According to HISS, O_i near the o-HfO2(100)/a-SiO2 interface (1.2 Å into the amorphous SiO2 from interface 1, bonded to 2 O at charge +2, bonded to 1 Hf + 1 Si at charge -2) (remark: one site in one model; a metastable level in HSE06; not converged with the cell's size; the same calculation in HSE06 missed its lab check) has an ε(-1/-2) − E_VBM (orthorhombic HfO2) of 2.94 eV.